At the PBEsol level, wurtzite GaN with Ca on 8.33% of the cation sites and Hf on 8.33% of the cation sites (stress-free, one quasi-random Ga40Ca4Hf4N48 cell, uniform polarization reversal through the layered hexagonal structure) (remark: not checked against measurements) shows a polarization switching barrier of 317.9 meV per formula unit, a ΔE(reversed − initial), same dopant site occupancy of 12.4 meV per formula unit and a ferroelectric polarization P<sub>s</sub> along c, half of the total reversal 2P_s of 123.4 μC/cm².